DFT results

rev-vdW-DF2 gives the band of the rock of CH3 bonded to N (the highest in wavenumber of 3 such; 3 modes per cell) at the reacting site before the step O-Mo(NMe2)3* → O-MoH(NMe2)2* + MeN=CH2 (earlier: Mo(NMe2)4 binds at O-H and loses NMe2 as HNMe2) on α-cristobalite SiO2(101) surface with 4.9 single silanol groups per nm² (lateral cell size 1.6 nm²) (remark: not checked against measurements) an infrared band strength per cell for out-of-plane polarisation of 3.3 km/mol.
DFT-PBEsol predicts that the band of the symmetric As-H stretch of AsH2 bonded to Ge (mixed with the Si-H stretch of SiH bonded to three Si; one mode per cell) at the reacting site after the step AsH3(g) → AsH2* + H* (at two bonded surface atoms (bare Ge and bare Ge)) on otherwise H-terminated Si(110) (lateral cell size 1.3 nm²) (remark: not checked against measurements; the product may have lower forms) has an infrared band strength per cell for out-of-plane polarisation of 7.7 km/mol.